{"compound": "TbIrSi3", "space_group": "I4mm", "system": "(112) surface", "method": "DFT (r2SCAN)", "E_surf [J m⁻²]": 1.41}
{"compound": "HfO2: polar orthorhombic HfO2 with 1 C and 1 La added, and 1 Hf and 2 O removed, in charge state +1, structure 931e11", "method": "PBEsol", "energy relative to the initial configuration [eV]": -0.08}